First-principles data

When GaInNa2Te4 [#82] is calculated with r2SCAN+rVV10, the volume is 35 Å^3/atom.

When Cs2Pb2Si4O11 [C2] is calculated with DFT-r2SCAN, the volume is 18 Å^3/atom.